First-principles data

Compound & Space group & System & Theory & Remark & Result \\
\hline
bare (-111) surface of monoclinic HfO2 & - & band of the antisymmetric C-H stretch of CH3 bonded to N (the 3rd highest in wavenumber of 3 such; 2 modes per cell) at the reacting site after the step SiMe2(NMe2)2 → SiMe2(NMe2)* + NMe2*, lateral cell size 1.3 nm² & r²SCAN+rVV10 & the product may have lower forms & average length of the bonds undergoing the stretching vibration 1.105 Å; Cartesian interatomic force constant along the bond 26.2 eV/Å² \\
dissociation step *CH3OH → *CH3 + *OH on Cl/Mo(110) with 5.3 Cl atoms per nm² already on the surface & - & simulation cell of 1.12 nm² in the surface plane & rev-vdW-DF2 & a structure isn't fully relaxed; a lower path, on which other bonds change too, may exist & dTS(C-O), breaking bond 2.19 Å; transition-state imaginary-mode wavenumber with immobile slab atoms, sign dropped 367 cm-1; Bader charge on the adsorbate in the transition state (net) -0.43 e; ZPVE correction to the forward barrier height -0.17 eV \\
Al–O bond cleavage in the aluminum silicate cluster model [Al(OH)3–OSi(OH)3]⁻ by aqueous HCl & - & explicit solvation by 3 extra waters, 1 molar etchant in preassociated form, bond from metal to entering group formed first & ωB97M-V/SMD//B3LYP-D4 & this method missed its lab check; the metal has fewer neighbors than in many solids, so may react far more easily than its film; the metal may hold too few waters; ωB97M-V's barriers on metals are below measured ones; forms with a further bridge, which can be much lower, were left out & ΔG‡ component at 25 °C from the electronic energy in vacuum 28.2 kJ/mol; continuum solvation contribution to the Gibbs energy of activation at 25 °C 24.6 kJ/mol; ZPE correction to the activation free energy at 25 °C -2.7 kJ/mol; thermal enthalpy term in the activation free energy at 25 °C 0.0 kJ/mol; entropy term (-TΔS) of the free energy barrier at 25 °C -0.6 kJ/mol \\
the reaction SiH4* → SiH3* + H* on Si-terminated tetragonal MoSi2(112) precovered with 16.9 F per nm² & - & 1.24 nm² cell & r²SCAN+rVV10//rev-vdW-DF2 & the same calculation in rev-vdW-DF2 missed its lab check on clean surfaces' barriers; the surface itself rearranges; the layer has a lower arrangement that the search missed; the layer rearranges into a higher form than its reference, and a lower one may exist; may include a further rebuilding of the surface & Ea from the adsorbed reactant 1.61 eV \\
amorphous gallium zinc oxide with an atomic Ga:Zn ratio of 1:5 & - & O atom (neighbours Ga at 1.86 Å (which has 4 O), Zn at 2.00 Å (4 O), Zn at 2.01 Å (4 O), Zn at 2.16 Å (4 O)), quenched structure 3, no defects, broadening of 1 eV, energy axis shifted so the ZnO peak matches experiment & LAK with a full core hole on r²SCAN geometries & such values missed their lab check; a learned potential made the glass & rising-edge energy at 0.25 Mb in the O K-edge absorption spectrum 531.98 eV; center of gravity of the O K-edge absorption from 528 to 548 eV 538.63 eV; O K-edge XAS peak position (1st of 3 peaks) 533.7 eV; O K-edge absorption peak energy (2nd of 3 peaks) 537.3 eV; O K-edge XANES peak position (peak 3 of 3) 542.9 eV \\
COOH adsorbed on CH2CHCH2-precovered Ir(111) with 2.9 CH2CHCH2 per nm² & - & simulation cell of 1.03 nm² in the surface plane & RPBE//rev-vdW-DF2 & the same calculation in rev-vdW-DF2 missed its lab check on clean surfaces & ΔEf (vs. H2O(g), CH4(g), H2(g)) 2.37 eV; shift in adsorption energy vs. the clean surface (positive if weaker) 0.47 eV \\
wurtzite BeO & P63mc & Ca on Be's site next to a vacancy of Be, in the lowest form on its migration path & r²SCAN & a rival form or path lies close; not checked against measurements & defect relaxation volume in charge state -2 at EF = E_VBM 19.7 Å3; relaxation volume in charge state -2 with the Fermi level at the conduction band minimum 3.9 Å3 \\
amorphous indium gallium oxide with an atomic In:Ga ratio of 3:1 & - & H atom (neighbours Ga at 1.68 Å (which has 4 O), In at 1.88 Å (4 O); nearest O at 2.43 and 2.44 Å) at an O vacancy with one H 3.4 Å away (charge 0; as H on metal; the missing O was bonded to 2 In and 1 Ga; the metals nearest to the vacant site are In at 2.0 Å, In at 2.1 Å, In at 3.4 Å, In at 3.5 Å and In at 3.7 Å) & LAK on r²SCAN geometries & not checked against measurements; a learned potential made the glass; this form is never the stable one in HSE06 & ¹H isotropic hyperfine coupling constant 10.1 MHz; smallest-magnitude principal value of the ¹H hyperfine tensor 8.8 MHz; principal hyperfine parameter Aii of ¹H (second largest in magnitude) 9.0 MHz; principal ¹H hyperfine coupling constant of greatest magnitude 12.6 MHz \\
amorphous In-Ga-Zn-O (In:Ga:Zn = 1:2:1) & - & Ga atom (bonded to 5 O at 1.83 to 2.15 Å), non-defective cell, melt-quench realization 7 & r²SCAN with semicore states & such values missed their lab check; a learned potential made the glass & gallium-71 quadrupolar coupling C_Q -23.7 MHz \\
c-BN & - & vanadium replacing B, total spin moment of 2 μB in the 0 charge state and 3 μB in the -1 charge state & HSE & such values missed their lab check & full width at half maximum of the emission band at 0 K for hole capture at charge -1 0.53 eV \\
V2AlC & No. 194 & O_i defect, energetically preferred site, O with 3 Al and 2 V neighbors & r²SCAN & - & O Bader charge -1.77 e; Bader atomic volume of oxygen 11.2 Å3 \\
Cu2O & Pn-3m & interstitial H, net spin 1 μB at charge 0 and 0 μB at charge -1, in a metastable form at charge 0 & r²SCAN & - & mass-weighted structural difference ΔQ = (Σ mi ΔR_i²)^½ between charge states 0 and -1 7.43 amu^½ Å; largest atom displacement on changing charge state, 0/-1 0.91 Å \\